r2SCAN predicts that an H on metal at interstitial H (charge -1) in underdense amorphous InGaZnO4 of density 5.53 g/cm³ (remark: such values missed their lab check, which had only other elements; a learned potential made the glass; some sites include a lasting rearrangement of the glass; most sites probably have a lower form) has a size of the quadrupole coupling C_Q of ²H (mean over 31 sites) of 0.057 MHz, a size of the quadrupole coupling C_Q of ²H (lowest of 31 sites) of 0.028 MHz, a size of the quadrupole coupling C_Q of ²H (highest of 31 sites) of 0.086 MHz, a scatter (1σ) of the size of the quadrupole coupling C_Q of ²H (over 31 sites) of 0.016 MHz, a size of the quadrupole coupling C_Q of ²H (mean over the 3 sites where it's bonded to 1 Ga) of 0.082 MHz and a size of the quadrupole coupling C_Q of ²H (mean over the 3 sites where it's bonded to 1 Ga and 1 Zn) of 0.069 MHz.